- InGaZnO4 (amorphous, 6.9 surface OH per nm²), W atom (in F4W; bonded to 4 F, and to 2 O of the surface) of the adsorbed product of the step O-H* + O-WF5* → (O)2WF4* + HF (earlier: WF6 binds at O-H and loses F as HF), coverage 0.86 × 10¹⁴ cm⁻²: r²SCAN ΔSCF on r²SCAN+rVV10 geometries (remark: not checked against measurements; one small patch, and a learned potential made the glass; the surface is metastable, as it has a lower form; the product may have lower forms; less sure for a transition metal in a compound) W 4f7/2 binding-energy shift excluding final-state relaxation, relative to W coordinated to 6 F in gaseous WF6 -2.28 eV
- amorphous gallium zinc oxide with an atomic Ga:Zn ratio of 1:5, O atom (neighbours Ga at 1.83 Å (which has 3 O), Zn at 1.99 Å (4 O), Zn at 2.20 Å (5 O), Zn at 2.21 Å (5 O); 2.95 Å from the defect) at an O vacancy with one H 3.4 Å away (charge 0; as H on metal; the missing O was bonded to 1 Ga and 3 Zn; the metals nearest to the vacant site are Ga at 1.6 Å, Zn at 1.9 Å, Zn at 2.4 Å, Zn at 2.5 Å and Zn at 3.3 Å): LAK on r²SCAN geometries (remark: a learned potential made the glass; the structure isn't a minimum in HSE06; this form is never the stable one in HSE06) local s spin magnetization inside the PAW sphere 0.005 electrons, p-projected spin density integrated over the atomic PAW sphere 0.068 electrons
- α-quartz SiO2, P–P complex (P(Si)–P(Si)), spin-polarized, total moment 1 μB at charge state -1 and 0 μB at charge state -2, not the lowest-energy structure but a metastable one at charge state -1: HSE06 hybrid DFT (remark: one charge is never the lowest (negative U); such energies were too low in their lab check) classical (Franck-Condon) emission energy for radiative electron capture at charge -1 0.36 eV, vertical photoionisation energy for electron release from charge state -2 3.96 eV, vertical emission energy for recombination of a valence band hole with the defect in charge state -2 3.86 eV, vertical valence-band-to-defect transition energy, initial charge -1 7.46 eV
- gaseous Y(NMe2)3⁺, doublet, cation of: tris(dimethylamido)yttrium: ωB97X-D3(BJ) Hirshfeld charge of the yttrium atom 0.91 e, lowest Hirshfeld charge on a single dimethylamido ligand -0.13 e, highest net Hirshfeld charge of any dimethylamide ligand 0.35 e, Hirshfeld spin population on the Y atom 0.01, minimum Hirshfeld spin population on a single dimethylamido ligand 0.00, highest sum of Hirshfeld atomic spin populations over one dimethylamido ligand 0.95
- gaseous S(OH)(OiPr), name: hydroxo(isopropoxo)sulfur: binary-encounter-Bethe (BEB) theory on G0W0 levels//ωB97X-D3(BJ) (remark: not checked against measurements) E(σ_max) for electron-impact ionization 78 eV
- reaction Rh(EtCp)(chd)* → Rh(EtCp)* + chd* on Rh(111) precovered with 1.3 (EtCp) per nm², 1.57 nm² cell, chd: 1,3-cyclohexadiene: RPBE//rev-vdW-DF2 (remark: a lower path may have been missed; only an estimate, as no saddle converged; the reactant is unbound in this method, so this means little) activation barrier relative to the adsorbed reactant 3.62 eV
- amorphous oxide with a metal composition of In:Ga:Zn = 1:1:2, nearest metal to an H on metal at an O vacancy holding one H (charge -1; with two electrons trapped on metals): r²SCAN ΔSCF (remark: not checked against measurements; a learned potential made the glass; most sites may ionize in a larger cell; some sites include a lasting rearrangement of the glass; most sites are probably less stable than at charge +1) 1σ width of the Ga 2p core-level shift (CLS) distribution for the 10 sites where that species is Ga 0.24 eV
- 4H-SiC(000-1):H (one H per top C atom) following adsorption of 6.1 H per square nanometre, reaction H(g) → H(surface), 0.98 nm^2 surface supercell: HSE06//r²SCAN+rVV10 (remark: r2SCAN+rVV10 missed its lab check on metals; a rebuilt layer, which a real surface needn't reach; on the hexagonally stacked one of this polytype's two terraces) average reaction energy from zero to this coverage -2.17 eV